hybrid DFT (HSE06) gives Al2Cu2Te3Se(001) [C2] (Cu-terminated, with Te beneath, from the bulk band edges) an electron affinity χ of 3.34 eV.

r2SCAN+rVV10 predicts that InSb(110) (InSb-terminated, with InSb beneath, from the bulk band edges) has an electron affinity χ of 4.60 eV. Measurements on it find an electron affinity of 4.59 eV (single crystal, (110) face, photoelectric threshold minus gap).

hybrid DFT (HSE06) predicts that Sn2BaO3(010) [C2/c] (terminated by 2 Sn, with 2 O beneath, from the bulk band edges) has an electron affinity χ of 2.20 eV.

hybrid DFT (HSE06) predicts that the (001) surface of Ag2In2Se3S [C2] (ending in Ag over Se, from the bulk band edges) has an electron affinity χ of 4.82 eV.

hybrid DFT (HSE06) predicts that VCu3Te3S(02-21) [R3m] (V-terminated, with TeS beneath, from the bulk band edges) has an electron affinity χ of 3.08 eV.

DFT (r2SCAN) predicts that BeCu2SiS4(101) [I-42m] (terminated by a half-occupied layer of Be, with S beneath, from the bulk band edges) has an electron affinity χ of 3.84 eV.

DFT (r2SCAN) gives Bi2P4O13(20-1) [C2/c] (O-terminated, with O and 2 O beneath, from the bulk band edges) an electron affinity χ of 3.36 eV.

hybrid DFT (HSE06) predicts that Sn2Be2AsP3(11-1) [C2] (P-terminated, with Be beneath, from the bulk band edges) has an electron affinity χ of 3.93 eV.

r2SCAN+rVV10 gives Bi3Ba5O(001) [I4/mcm] (terminated by 0.5 Ba (out of 2 Ba), with BaBi2 beneath, from the bulk band edges) an electron affinity χ of 1.83 eV.

hybrid DFT (HSE06) gives BaVO6P(10-2) [P21/c] (O-terminated, with O beneath, from the bulk band edges) an electron affinity χ of 3.90 eV.

hybrid DFT (HSE06) predicts that the (101) surface of YZnAsO [P4/nmm] (ending in Y over ZnO, from the bulk band edges) has an electron affinity χ of 1.50 eV.

hybrid DFT (HSE06) gives the (10-10) surface of CNAS (NbAl3Ca3Si2O14) (O-terminated, with Ca beneath, from the bulk band edges) an electron affinity χ of 2.99 eV.

DFT (r2SCAN) predicts that wurtz-stannite CdAg2GeS4(110) (Cd-terminated, with S beneath, from the bulk band edges) has an electron affinity χ of 4.50 eV.

hybrid DFT (HSE06) gives MoRb2S4(101) [Pnma] (Rb-terminated, with 2 S, S, Mo, Rb, RbS2 and S beneath, from the bulk band edges) an electron affinity χ of 3.19 eV.

hybrid DFT (HSE06) predicts that CuBaP2O7(010) [P-1] (terminated by 2 O, with Cu beneath, from the bulk band edges) has an electron affinity χ of 3.60 eV.

hybrid DFT (HSE06) predicts that the (0001) surface of WMoSe4 [P-6m2] (ending in Se over Mo, from the bulk band edges) has an electron affinity χ of 3.86 eV.

hybrid DFT (HSE06) predicts that the (001) surface of ferrobustamite (FeCa5Si6O18) (Si-terminated, with 2 O beneath, from the bulk band edges) has an electron affinity χ of 1.84 eV.

hybrid DFT (HSE06) predicts that RhScTe(111) [F-43m] (Sc-terminated, with Rh beneath, from the bulk band edges) has an electron affinity χ of 2.47 eV.

DFT (r2SCAN) gives PrKF4(100) [Pnma] (terminated by a half-occupied layer of F, with 2 F and F beneath, from the bulk band edges) (remark: 4f levels left out) an electron affinity χ of 0.31 eV.

hybrid DFT (HSE06) gives scheelite-type ScLiF4(101) (F-terminated, with F, Li and F beneath, from the bulk band edges) an electron affinity χ of 2.17 eV.

DFT (r2SCAN) gives Ge4Se3S(010) [Pmn21] (Ge2Se2-terminated, with Ge2SeS beneath, from the bulk band edges) an electron affinity χ of 3.52 eV.

hybrid DFT (HSE06) gives KF·2H2O(010) [Pmc21] (FH2-terminated, with H beneath, from the bulk band edges) an electron affinity χ of -0.15 eV.

r2SCAN+U predicts that VGa2ZnO6(110) [C2/c] (O-terminated, with O and V beneath, from the bulk band edges) has an electron affinity χ of 5.00 eV.

DFT (r2SCAN) predicts that Zn2Sr2As3(111) [C2/m] (Sr-terminated, with Zn beneath, from the bulk band edges) has an electron affinity χ of 2.53 eV.

hybrid DFT (HSE06) predicts that SrCr2P4O14(-112) [P-1] (O-terminated, with a half-occupied layer of O and O beneath, from the bulk band edges) has an electron affinity χ of 4.53 eV.

r2SCAN+rVV10 gives MnPSe3(0001) [R-3] (terminated by 3 Se, with P beneath, from the bulk band edges) an electron affinity χ of 4.13 eV.

hybrid DFT (HSE06) predicts that Zr7Ca2O16(0001) [R-3] (terminated by 3 O, with 3 Zr beneath, from the bulk band edges) has an electron affinity χ of 1.73 eV.

DFT (r2SCAN) predicts that MnCN2(01-12) [R-3m] (N-terminated, with MnC beneath, from the bulk band edges) has an electron affinity χ of 2.70 eV.

DFT (r2SCAN) gives TiBaOF4(001) [Pbcm] (terminated by a half-occupied layer of OF2, with BaTiF2 beneath, from the bulk band edges) an electron affinity χ of 4.47 eV.

r2SCAN+rVV10 gives C4H16Ga2MnN4S4(001) [C2/c] (terminated by a half-occupied layer of S, with 2 H beneath, from the bulk band edges) an electron affinity χ of 2.95 eV.

DFT (r2SCAN) predicts that 4M-YSeF(100) (F-terminated, with Y beneath, from the bulk band edges) has an electron affinity χ of 3.31 eV.

DFT (r2SCAN) predicts that AlCuKF6(001) [Pnma] (terminated by 2 F, with F beneath, from the bulk band edges) has an electron affinity χ of 6.13 eV.